First-principles data

Ti4NbRu5 (P4/mmm) by MACE-MPA-0 (machine-learned potential) → compression modulus 222 GPa
Mg4PdBi (C2/c), (001) surface, 5.3 Å film by r2SCAN meta-GGA → theoretical band gap 0.00 eV